formula  symmetry  system  functional  theoretical minimum direct energy gap [eV]
AuGeInS$_2$Se$_2$  C2  under uniaxial strain of +0.8% in the [100] direction  PBEsol0  2.325